SrVAsO6 in P312 / HSE06 / E_f -2.22 eV per atom
cobalt distannide (CoSn2) in I4/mcm / MACE-MPA-0 (machine-learned potential) / E_f -0.07 eV per atom
InTlNa2Br4 in Imma / PET-MAD-S 1.6 (machine-learned potential) / E_f -1.41 eV per atom
Ni2Mn in Immm / PBEsol (remark: not the ground state) / E_f 0.00 eV per atom
Li2BeSi in F-43m / RPA@r2SCAN / E_f -0.18 eV per atom
SnAlV6 in P-3 / PBEsol / E_f -0.13 eV per atom
Ta3Nb5N8 in P-6m2, P-6m2 order with 6% unlike pairs / MACE-MPA-0 (machine-learned potential) / E_f -1.09 eV per atom
Sn2Mn2Lu in I4/mmm / LDA (remark: not the ground state; doubtful: it includes the strain energy of another functional's geometry) / E_f 0.01 eV per atom
PtLi7 in Fm-3m / MACE-MPA-0 (machine-learned potential) / E_f -0.17 eV per atom
VPb3N3 in Cmcm / vdW-DF-cx (remark: doubtful: it includes the strain energy of another functional's geometry) / E_f -0.01 eV per atom
Zn4ScHf in P63mc / PBEsol / E_f -0.28 eV per atom
BiCd2Cl in R3m / TPSS (remark: doubtful: it includes the strain energy of another functional's geometry) / E_f -0.17 eV per atom
Mo2N in P-31m / r2SCAN+rVV10 / E_f -0.36 eV per atom [measured: Mo2N (phase not stated): formation enthalpy = -19.5 kcal/mol (298 K)]
K2Li3Br5 in C2/m / TPSS (remark: doubtful: it includes the strain energy of another functional's geometry) / E_f -1.72 eV per atom
PdScNS in P4/mmm / r2SCAN / E_f -0.91 eV per atom
Ga2CuPdCa in I-4m2 / PET-OMAD-S (machine-learned potential) / E_f -0.51 eV per atom
Cu2CdMgO4 in Cmmm / RPA@r2SCAN / E_f -1.30 eV per atom
niobium diboride (NbB2) in R-3m / r2SCAN / E_f -0.69 eV per atom [measured: NbB2 (P6/mmm): formation enthalpy = -60 kcal/mol, or -0.867 eV/atom (298 K)]
BiNiAu6 in P4/mmm / LDA (remark: doubtful: it includes the strain energy of another functional's geometry) / E_f 0.12 eV per atom
NaScTe2 in P63/mmc / HSE06 / E_f -1.38 eV per atom
Sn4Au3Co in P-3m1 / r2SCAN / E_f -0.08 eV per atom
V3Nb2N5 in P-6m2 / PBEsol / E_f -1.32 eV per atom
potassium dititanate (K2Ti2O5) in C2/m / PBEsol / E_f -2.71 eV per atom
Ni3CoHf4Si4 in Pm / mBEEF (remark: doubtful: it includes the strain energy of another functional's geometry) / E_f -0.84 eV per atom